Computed values

r²SCAN ΔSCF on r²SCAN+rVV10 geometries run on bixbyite Y₂O₃(111) fluorinated to 3.1 bridge-bonded F atoms nm⁻², surface Y atom (bonded to 5 O, and to O of the adsorbate; 1.4 Å below the adsorbate-free surface's top heavy atom; one of 3 alike) beside reacted acetic acid (split into C2H3O2 (on Y) and H (on O)), coverage 0.52 per nm² (remark: its lab check passed, but had no case like this; its calibration, in a metal, may not carry over; other products may be lower; less sure for a transition metal in a compound) finished: Y 3d5/2 core-level binding energy (CLBE, from the surface's pre-adsorption vacuum level, aligned to one measured peak) = 161.42 eV